## Heusler HfNi2Ga
hybrid DFT (HSE06) results
density of states within about 0.2 eV of the Fermi level: 0.506 states/eV per atom
mean Fermi velocity: 4.408 10⁵ m/s